Computed values

MS-PBEl run on SnTe₃(110) surface in P4/mmm, no. 123, 18.9 Å thick film finished: density of states within about 0.2 eV of the Fermi level = 0.414 states/eV per atom
HSE06 hybrid DFT run on L12 TiIr₃(311) surface, 4.6 Å thick film finished: density of states within about 0.2 eV of the Fermi level = 0.574 states/eV per atom
HSE06 hybrid DFT run on RuCoCu2 in P4/mmm, (110) surface, 7.1 Å film finished: density of states within about 0.2 eV of the Fermi level = 0.340 states/eV per atom, spin polarisation near the Fermi level = -37.14 %, largest spin moment on one atom = 2.235 μB
DFT (PBEsol) run on PdSe(101) surface in P4₂/mmc, no. 131, 12.7 Å thick film finished: density of states within about 0.2 eV of the Fermi level = 0.224 states/eV per atom
HSE06 hybrid DFT run on Pd₅Ag₄Zn(110) surface in P4/mmm, no. 123, 6.0 Å thick film finished: density of states within about 0.2 eV of the Fermi level = 0.360 states/eV per atom
optB88-vdW run on MgYSc(100) surface in P4/nmm, no. 129, 5.0 Å thick film finished: density of states within about 0.2 eV of the Fermi level = 1.817 states/eV per atom
vdW-DF3-opt2 run on Au₃Cu₂, (001)-oriented film, approximately 13 Å in thickness, {111}-oriented in the parent tetragonal frame, zinc in place of the outermost gold finished: density of states within about 0.2 eV of the Fermi level = 0.284 states/eV per atom
HSE06 hybrid DFT run on CaSc4Ga5 in P4/mmm, (110) surface, 9.5 Å film finished: density of states within about 0.2 eV of the Fermi level = 0.376 states/eV per atom
HISS run on Mo₄Rh₅Zn(101) surface in P4/mmm, no. 123, 10.8 Å thick film finished: density of states within about 0.2 eV of the Fermi level = 0.500 states/eV per atom
r2SCAN meta-GGA run on Ti₃S in Cmcm, no. 63 finished: density of states within about 0.2 eV of the Fermi level = 0.680 states/eV per atom
WC run on NbCuSn in Pnma, (010) surface, 7.8 Å film finished: density of states within about 0.2 eV of the Fermi level = 0.569 states/eV per atom
r2SCAN meta-GGA run on Sc₂Co₂Zn, (100)-oriented film, thickness ≈ 10 Å, indices referred to the ordered cell, Ni substituted for the outermost Co finished: density of states within about 0.2 eV of the Fermi level = 0.723 states/eV per atom
DFT (PBEsol) run on TiTaAl in P63/mmc, (10-10) surface, 15.8 Å film finished: density of states within about 0.2 eV of the Fermi level = 0.672 states/eV per atom
DFT (PBEsol) run on SrAu4CuGa2 in R-3m, (10-10) surface, 3.8 Å film finished: density of states within about 0.2 eV of the Fermi level = 0.319 states/eV per atom
HSE12s run on AuSb(110) surface in Fm-3m, no. 225, 6.0 Å thick film finished: density of states within about 0.2 eV of the Fermi level = 0.484 states/eV per atom
OFR2 run on FeCr₂Se₄ in C2/m, no. 12 finished: density of states within about 0.2 eV of the Fermi level = 0.411 states/eV per atom, spin polarisation near the Fermi level = 95.24 %, largest spin moment on one atom = 2.989 μB [experiment: ordered moment = 3.4 μB (monoclinic, for Fe, neutron diffraction)]